Simulation summary

| formula | space group | case | theory | computed bandgap [eV] |
|---|---|---|---|---|
| rhombohedral Ca4Pd2Au | R-3m | - | HSE06 | 0.00 |
| tetragonal CsK2AsO4 | I-42m | (1 0 0) slab, 15.9-Å-thick slab | HSE03 | 4.19 |
| orthorhombic NbNi2 | Cmcm | (0 0 1) slab, 11.0-Å-thick slab | HSEsol | 0.00 |
| Sr2Ca | I4/mmm | (110) surface, 5.8 Å film | HSE06 | 0.00 |
| tetragonal BaPdSi3 | I4mm | (1 0 0) slab, 6.6-Å-thick slab | HISS | 0.00 |
| monoclinic Pd4Au3 | C2/m | - | r2SCAN | 0.00 |
| monoclinic SnGe3Se3Te | Cm | (0 1 0) slab, 4.1-Å-thick slab | PBEsol | 0.81 |
| rhombohedral potassium hexafluoroarsenate(V) | R-3m | (11-20) slab, 7.5-Å-thick slab | HISS | 9.64 |